Calculated properties

Ta substituting for Ni at the coincidence interface of NiAl(110) with bcc Ta(110), solute on the most open Ni site, interfacial coverage 1 atom / 0.70 nm², surface cells matched 2:3, rotation 0°, Ta strained 0.1% and 0.1%
functional: DFT-r2SCAN
remark: not checked against measurements; an idealized interface, with no sites tried inside the Ta
segregation energy from a substitutional site in bulk NiAl (negative if bound): -1.21 eV

Mo replacing Al at the coincidence interface of NiAl(110) with O-terminated α-quartz SiO2(0001), Γ = 1/1.74 atoms/nm², 15:8 interface supercell, twisted by 30°, SiO2 lattice strained 2.9% and 0.8%
functional: RPBE
remark: not checked against measurements; an idealized interface, with no sites tried inside the SiO2; the partner has distorted
segregation energy from a substitutional site in bulk NiAl (negative if bound) (most stable site): -0.62 eV

Ta on the Ni sublattice at the Σ9 (221)[1-10] symmetric tilt GB of CsCl-ordered NiAl, on the Ni site under the strongest compression, 1 solute/0.74 nm²
functional: DFT-r2SCAN
remark: not checked against measurements
segregation energy from a substitutional site in bulk NiAl (negative if bound): -0.51 eV